DFT results

MgZnTe2 (space group Pnma), (001) surface, 11.5 Å film | HSE06 | electron affinity 2.8 eV
TaNbSnO6 (space group Cm) | SevenNet-l3i5 (machine-learned potential) | formation energy -2.4 eV per atom
Ca₂Pd₂In (space group C2/c) | PET-OMAD-S (machine-learned potential) | bulk modulus 63 GPa
Ti₄InGeN₂ (space group P-6m2) | r²SCAN | lattice constant a 3.048 Å | lattice constant c 13.44 Å
ScPtPdNi (space group Pmmm), neutral antisite Ni on the Sc sublattice, 32 atoms/cell | r²SCAN | mean outward shift of the defect site's first shell of neighbours -0.054 Å | largest shift of a host atom 0.066 Å
SrMgIn₂Al (space group I-4m2) | PBEsol | density of states within about 0.4 eV of the Fermi level 0.281 states/eV per atom
W₂Au₁₀Zn₃Pd (space group Amm2) | MACE-MPA-0 (machine-learned potential) | bulk modulus 134 GPa
BiF₂Cl, (001)-oriented film, roughly 14 angstroms thick, using the ordered phase's crystallographic axes | LDA | electron affinity 5.0 eV
Mn₅Rh (space group P-62m) | SevenNet-0 (machine-learned potential) | elastic constant C44 81.00 GPa | Poisson's ratio (Hill average) 0.406 | longitudinal speed of sound in a polycrystal 6.623 km/s | transverse speed of sound in a polycrystal 2.633 km/s | elastic Debye temperature 391.3 K
CaYRhGa (space group Amm2), Pb substituting for Ga, 25% Pb doping | TASK | density of states within about 0.4 eV of the Fermi level 0.626 states/eV per atom
K₃AuSe₂ (space group R-3c), neutral antisite Se on the Au sublattice, 24-atom supercell, referenced to the pure elements | AM05 (remark: doubtful: it includes the strain energy of another functional's geometry) | formation energy 0.8 eV
MgGaAlO4 (space group Cm), neutral Al vacancy (6-fold site), 28-atom cell | LDA | net spin moment of the cell 3 μB | largest spin moment on one atom 0.542 μB